First-principles data

LiGaAl2O5 (011) (Ima2, orthorhombic)
functional: DFT-r2SCAN
surface energy: 1.28 J/m²

Cu3TeS2 (Imm2), (021) surface
functional: DFT-r2SCAN
surface energy: 0.45 J/m²

MgIn3N4 (111) (P-43m, cubic)
functional: DFT-r2SCAN
surface energy: 1.55 J/m²

Sc4FeRu4Rh (100) (P4/m, tetragonal)
functional: DFT-r2SCAN
surface energy: 2.17 J/m²

Pt4Ge3Sb2Te3 (001) (P-1, triclinic)
functional: r2SCAN+rVV10
surface energy: 0.85 J/m²

CuAlO2 (Pna21), (001) surface
functional: DFT-r2SCAN
remark: may be polar
surface energy: 1.26 J/m²

Sc12Ti5N18 (101) (P-1, triclinic)
functional: DFT-r2SCAN
surface energy: 1.64 J/m²

CdBe2Te3 (Cc), (22-1) surface
functional: r2SCAN+rVV10
surface energy: 0.60 J/m²